First-principles data

Q: What does DFT-r2SCAN give for Ru migration by the vacancy mechanism in Hf [P63/mmc] (on Hf's site, paired with a vacancy of Hf) (remark: not checked against measurements)?
A: The E<sub>m</sub> in the (001) plane is 0.86 eV, the upper bound on the 3D migration barrier is 0.93 eV, the highest saddle-point energy for solute jumps, relative to the most stable solute–vacancy pair is 0.86 eV and the vacancy–solute binding energy, positive for attraction is 0.17 eV.